Calculated properties

We ran rev-vdW-DF2 on the reaction Ir(cod)(Cp)* → Ir(cod)* + (Cp)* on Ir(211) precovered with 5.5 H per nm² (1.82 nm² cell, cod: 1,5-cyclooctadiene) (remark: a lower path may have been missed) and found that its Ir-C distance in the transition state (breaking bond) is 2.45 Å, its magnitude of the transition state's imaginary frequency (rigid slab) is 71 cm-1 and its net Bader charge on the adsorbate in the transition state is 0.20 e.